Calculations on ordered InTe0.25Se0.5S0.25 (space group P3m1) with PBE+D3(BJ) yield a lattice constant a of 4.071 Å and a lattice constant c of 33.55 Å.